According to DFT (r2SCAN), the BaNi$_2$Ge$_2$ (110) surface (No. 62) (outermost layer Ge, subsurface Ba) has a mean in-plane tensile surface stress of 0.7 N/m.
At the DFT (r2SCAN) level, the La$_5$V$_3$O$_7$Se$_6$ (001) surface (No. 59) (outermost layer Se, subsurface 2 La) shows a mean in-plane tensile surface stress of 1.0 N/m.
According to DFT (r2SCAN), the YMgGa (10$\bar{1}$0) surface (No. 189) (outermost layer Y, subsurface Ga) has a mean in-plane tensile surface stress of 0.8 N/m.
According to DFT (r2SCAN), the SrFe$_2$P$_2$ (001) surface (No. 139) (outermost layer a half-occupied layer of Sr, subsurface P) has a mean in-plane tensile surface stress of 0.3 N/m.
At the DFT (r2SCAN) level, the SrGaGe (10$\bar{1}$0) surface (No. 194) (outermost layer a half-occupied layer of Sr, subsurface GaGe) shows a mean in-plane tensile surface stress of 0.7 N/m.
According to DFT (r2SCAN), the (100) surface of NpBe13 (Fm-3c) (ending in half a plane of Np over 2 Be) has a mean in-plane tensile surface stress of 1.8 N/m.
At the DFT (r2SCAN) level, the (10-10) surface of Sc6RhTe2 (P-62m) (ending in Sc over Te) shows a mean in-plane tensile surface stress of -0.6 N/m.
According to DFT (r2SCAN), the Sr$_6$In$_2$N (110) surface (No. 225) (outermost layer 2 Sr, subsurface Sr$_2$In$_2$N) has a mean in-plane tensile surface stress of 0.1 N/m.
At the DFT (r2SCAN) level, the FeSbS (100) surface (No. 14) (outermost layer Sb, subsurface Fe) shows a mean in-plane tensile surface stress of 1.5 N/m.
At the DFT (r2SCAN) level, the TmNiGa (100) surface (No. 62) (outermost layer Tm, subsurface Ga) shows a mean in-plane tensile surface stress of 1.0 N/m.
According to DFT (r2SCAN), the TaNbGaC (10$\bar{1}$0) surface (No. 186) (outermost layer Ga (out of TaNbGa), subsurface TaNb (out of TaNbGa) and 2 C) has a mean in-plane tensile surface stress of 1.8 N/m.
According to DFT (r2SCAN), the (001) surface of YSe2 (P21/c) (ending in YSe2 over YSe2) has a mean in-plane tensile surface stress of 0.0 N/m.
At the DFT (r2SCAN) level, the Ti$_6$Mn$_5$Pt (100) surface (No. 71) (outermost layer Ti$_6$Mn$_5$Pt, subsurface Ti$_6$Mn$_5$Pt) shows a mean in-plane tensile surface stress of -1.4 N/m.
At the DFT (r2SCAN) level, the Ru$_2$FeAl (111) surface (No. 225) (outermost layer a half-occupied layer of Al, subsurface Ru) shows a mean in-plane tensile surface stress of 2.7 N/m.
According to DFT (r2SCAN), the BaCa$_4$Cu$_2$N$_4$ (100) surface (No. 130) (outermost layer a half-occupied layer of Ba, subsurface CaN) has a mean in-plane tensile surface stress of 0.5 N/m.
At the DFT (r2SCAN) level, the Sr$_2$GdO$_4$ (010) surface (No. 55) (outermost layer O, subsurface Sr) shows a mean in-plane tensile surface stress of -0.3 N/m.